Computed values

crystal & space group & system & functional & remark & result \\
\hline
fergusonite LuNbO4 & C2/c & interstitial Na & r2SCAN, against HSE06's band edges & - & depth of the donor charge transition level from the CBM 0.90 eV; depth of the defect's deepest level from the nearer band edge 0.90 eV \\
tetragonal La3Zn2 & P4/mbm & - & DFT (r2SCAN) & - & formation enthalpy -0.20 eV atom⁻¹ \\
cubic Mg6Cu16Si7 & Fm-3m & - & DFT (r2SCAN) & - & minimum anti-site pair energy 1.03 eV \\
orthorhombic SrZnSnSe4 (010) & Fdd2 & - & r2SCAN+rVV10 & - & specific surface energy 0.63 J/m^2 \\
monoclinic Ca3TeO6 & P2_1/c & - & vdW-DF-cx & - & formation enthalpy -2.54 eV atom⁻¹ \\
triclinic Ca3Fe4V6O24 & P-1 & - & r2SCAN+U & - & incompressibility 92 GPa \\
delta′-SrSiO3 & P21/c & interstitial Fe & the study of a defect (r2SCAN, against HSE06's band edges) & - & defect formation energy for a midgap Fermi level, minimized over the allowed atomic chemical potentials 3.14 eV; ΔE_f of the interstitial (E_F at mid-gap, μ of the pure element) 3.14 eV \\
monoclinic Sc3TeSe (10-1) & P2_1/m & - & DFT (r2SCAN) & - & specific surface energy 0.67 J/m^2 \\
Sr2MgTi3O9 & P4/mmm & (001) surface & HSE06, as a correction to r2SCAN+rVV10 & a learned potential puts a cut that couldn't be used 0.33 J/m² lower; the crystal distorts in a learned potential & HSE06 ionisation potential (IP) 7.55 eV; electron affinity (EA) from the HSE06 hybrid functional 4.17 eV \\
monoclinic Sr16BiSc15O40 & Cm & - & DFT (r2SCAN) & - & mean atomic volume 14.7 Å3/atom \\
Ba16PbMn7I48 & P-1 & - & r2SCAN+U+rVV10 & the magnetic order is undecided & max. atomic moment 4.61 Bohr magnetons; volume magnetization μ_0M 0.02 T; min(E_non-FM) − E_FM -1 meV per magnetic atom \\
Ba3Sr4O7 & R-3m & - & r2SCAN+rVV10 & - & formation enthalpy -2.93 eV atom⁻¹ \\